* Fe3Ni4 (Immm), (0 0 1)-oriented surface, 8.7 Å thick layer: EAM (force field) surface formation energy 1.75 J/m²
* ordered InP0.75Sb0.25 (R3m): HISS theoretical largest gap near EF 0.220 eV, theoretical energy gap between occupied and unoccupied states 0.220 eV
* Ag9Cu (P4/m), (110) surface, 9.0 Å film: r2SCAN+SOC (remark: doubtful: the cell, or its vacuum, may be too small for this result) vacuum work function 4.18 eV
* CaTaPd6 (P4/mmm): HSE06 (remark: doubtful) D(E) averaged from about 0.4 eV below to about 0.4 eV above EF 0.161 states/eV per atom